DFT results

1. InGaZnO4 (P2/m), Sn on Ga's site next to Zn on Ga's site, Ga and Zn ordered in rows, charge 0, atom: Zn with 5 O at 1.97 to 2.38 Å, part of the defect: r²SCAN ΔSCF (remark: such values missed their lab check, which had only other elements) Zn 2p core-level shift relative to the perfect crystal -0.05 eV, initial-state term of ΔEB(Zn 2p) (defective minus perfect crystal) -0.04 eV, ΔEB(Zn 2p) due to final-state effects (vs. the pristine host) -0.01 eV
2. SiO2(101) surface in the α-cristobalite phase with a silanol number of 4.9 OH/nm² (single silanols), etch step (*O)3Ti(OH) + HCl(g) → (*O)3TiCl + H2O(g) (HCl replacing OH; Ti in place of the reacting Si atom), 1.63 nm² cell: r²SCAN+rVV10 (remark: this method missed its lab check on barriers; a higher saddle may lie on the way; the saddle covers only a later part of the step) activation energy relative to the start of the reaction path 0.29 eV, energy of the transition state with respect to the infinitely separated reactants -0.63 eV, ΔE_overall (maximum of later-state minus earlier-state energy, incl. desorption) 0.67 eV